DFT results

SnTe2 (P6_3mc, hexagonal) by r²SCAN+SOC → density of states within about 0.4 eV of the Fermi level 0.391 states/eV per atom
TaMo7 (R-3m, rhombohedral) by PBEsol → calculated band gap 0.00 eV
YPdZn (P31m, trigonal), Ga at the Zn position (Ga_Zn), 1 out of 9 by vdW-DF-cx (remark: doubtful: it includes the strain energy of another functional's geometry) → substitution energy -0.52 eV
Ga4P2AsSb (P222_1, orthorhombic), Sn at the As position (Sn_As), 1 out of 4 by HSE06 (remark: doubtful) → calculated widest gap near the Fermi level 0.600 eV, net spin moment of the cell 0.000 μB, largest spin moment on one atom 0.000 μB
LiLaGe2 (Pnma), (001) surface, 16.2 Å film by r²SCAN+SOC (remark: doubtful: it includes the strain energy of another functional's geometry) → surface energy 1.05 J/m²
LaMn12 (I4/mmm, tetragonal), Mo at the Mn position (Mo_Mn) (14-fold site), doped with 8.33% molybdenum by r2SCAN (remark: doubtful) → lattice constant a 8.824 Å, lattice constant c 5.074 Å, mean distance from the doped site to its nearest neighbour 2.407 Å, change in volume per atom 7.239 %
CsAsH (C2/m), (010) surface, 8.5 Å film by HSE06 → calculated band gap 0.52 eV
Pb4SnSe5 (R-3m, rhombohedral) by PBEsol → calculated gap between filled and empty levels 0.021 eV